First-principles data

Compound; Space group; Case; Theory; Result
AgAl; Fd-3m, cubic; substitutional zinc on the aluminum site (Zn_{Al}), 1 of 16 replaced; GGA-PBEsol; N(E) within ~0.4 eV of E_F 0.352 states/eV per atom
copper(II) oxide; I4/m, tetragonal; substitutional silver on the copper site (Ag_{Cu}), 1 of 16 replaced; GGA-PBEsol; substitution energy 1.00 eV
Sc4InAlN6; P3m1, trigonal; substitutional phosphorus on the nitrogen site (P_{N}) (site 1 of 6), 1 of 24 replaced; HSE06; "calculated largest E_g near the Fermi energy 1.127 eV; calculated E_gap (HOMO-LUMO) 1.127 eV"
BaCaZnTe3; Cmcm; neutral Zn vacancy, 36-atom cell; HISS; "calculated largest E_g near the Fermi energy 1.466 eV; largest local magnetic moment (spin contribution) 0.424 μ_B"